Formula & Space group & Case & Functional & Remark & Result \\
\hline
La5Pd5Zn2 intermetallic & C2/m, monoclinic & Pd_Zn^0 center, 36-atom supercell & r²SCAN & - & average outward relaxation of the first-neighbor shell around the defect 0.164 Å; largest atomic shift in the host crystal 0.375 Å \\
HfNi5 & F-43m & - & rVV10 & doubtful: it includes the strain energy of another functional's geometry & ΔEf -0.33 eV per atom \\